ZnSbP (I2₁2₁2₁)
functional: HSE06
ΔEf: -0.09 eV atom⁻¹

SnGe₂C (R3m)
functional: LDA
remark: doubtful: it includes the strain energy of another functional's geometry
ΔEf: 0.50 eV atom⁻¹

Li2SnGeTe4 (Fmm2)
functional: PET-OMat-S (machine-learned potential)
ΔEf: -0.45 eV atom⁻¹

CuTiSi₂ (P4/nmm)
functional: r2SCAN+SOC
ΔEf: -0.44 eV atom⁻¹

InAg₂Pt (I4̄m2)
functional: SevenNet-0 (machine-learned potential)
remark: doubtful: it relaxed to a cell whose proportions differ from the given one's by over 8%
ΔEf: -0.18 eV atom⁻¹

Mg₄Se₃Te (Cm)
functional: LAK
remark: doubtful: it includes the strain energy of another functional's geometry
ΔEf: -1.29 eV atom⁻¹

Na5BrI4 (I4/mmm)
functional: r2SCAN
ΔEf: -1.65 eV atom⁻¹

LiNaSeO₄ (F4̄3m)
functional: PBEsol
ΔEf: -1.30 eV atom⁻¹

Ta10VMo (C2/m)
functional: PET-OMat-S (machine-learned potential)
ΔEf: -0.01 eV atom⁻¹

IrSbP (P2₁/c)
functional: WC
remark: doubtful: it includes the strain energy of another functional's geometry
ΔEf: -0.60 eV atom⁻¹

K2AlH5 (P4/mmm)
functional: PET-OMAD-S (machine-learned potential)
ΔEf: -0.26 eV atom⁻¹

SnGe₄Si (Imm2)
functional: PBEsol
ΔEf: 0.06 eV atom⁻¹

In₄S₂TeSe₃ (P1)
functional: LDA
remark: doubtful: it includes the strain energy of another functional's geometry
ΔEf: -0.44 eV atom⁻¹

In₃Co₅ (Im3̄m)
functional: HSE06
remark: doubtful
ΔEf: -0.05 eV atom⁻¹

Au₂B (Pnnm)
functional: r2SCAN-L
ΔEf: 0.53 eV atom⁻¹

cesium hexafluoroaurate (R3̄)
functional: r2SCAN+D3(BJ)-ATM
ΔEf: -1.73 eV atom⁻¹